Simulation summary

wurtzite zinc monoxide (space group P63mc, no. 186), vanadium on the Zn site, charge +3
functional: HSE06 (partly with r2SCAN force constants) + T-matrix
remark: not checked against measurements; the defect's scattering is probably a little low; a charged defect's resonance can depend on the cell's size
f_res,min from the phonon scattering phase shifts, sharp or broad resonance: 2.4 THz

a-InGaZnO (In:Ga:Zn = 4:1:1), O atom (bonded to 2 In, 1 Ga and 1 Zn; 3.85 Å from the defect) at interstitial H (charge +1; as a hydroxyl; nearest metals In at 2.5 Å, In at 2.6 Å, In at 2.6 Å, In at 2.7 Å and Ga at 2.8 Å)
functional: LAK on r2SCAN geometries
remark: such values missed their lab check; a learned potential made the glass
¹⁷O C_Q: -3.21 MHz

Mo3Al (space group Pm-3n, no. 223), Cr_Al, rich limits set by the pure elements or spontaneous vacancies, ignoring other compounds
functional: PBEsol on r2SCAN geometries
remark: not checked against measurements
solution energy of Cr under Mo-rich conditions, relative to bulk Cr: 0.85 eV
solution energy of Cr under Al-rich conditions, relative to bulk Cr: 1.80 eV

ScCp2Cl adsorbed on Al/Sc-terminated Al3Sc(111) precovered with 6.9 CH3 per nm², 2.03 nm² cell
functional: optB88-vdW//rev-vdW-DF2
remark: the same calculation in rev-vdW-DF2 missed its lab check on clean surfaces
adsorption energy E_ads (negative = bound): -1.00 eV